DFT results

Task: estimate the r2SCAN with semicore states result for an O atom (bonded to 3 In and 1 Ga at 2.06 to 2.30 Å) in low-density amorphous InGaZnO₄ (5.24 g/cm³) (no defects, quench #5) (remark: such values missed their lab check; a learned potential made the glass).
Answer: NQCC C_Q for ¹⁷O 2.52 MHz

Task: estimate the HSE06 on r2SCAN geometries result for an O atom (bonded to 3 In and 1 Ga; 3.59 Å from the defect) at interstitial H (charge -1; as a hydroxyl; nearest metals Ga at 2.4 Å, Zn at 2.6 Å, In at 2.7 Å, Ga at 2.8 Å and In at 2.9 Å) in a-In–Ga–Zn–O with cation ratio In:Ga:Zn = 3:2:1 (remark: such values missed their lab check; a learned potential made the glass; it may ionize in a larger cell; metals trap two of the electrons, and in HSE06 such forms are almost never as stable as charge +1).
Answer: NQCC C_Q for ¹⁷O -2.37 MHz

Q: What does r²SCAN give for an O atom (bonded to 2 Ga and 1 Zn; 3.11 Å from the defect) at an O vacancy (charge 0; the missing O was bonded to 1 In, 1 Ga and 1 Zn; nearest metals Zn at 1.7 Å, In at 1.8 Å, Ga at 2.4 Å, Zn at 2.9 Å and In at 3.2 Å) in amorphous In-Ga-Zn oxide (In:Ga:Zn = 2:1:2) (remark: such values missed their lab check; a learned potential made the glass)?
A: The NQCC C_Q for ¹⁷O is -4.97 MHz and the quadrupole asymmetry parameter η is 0.75.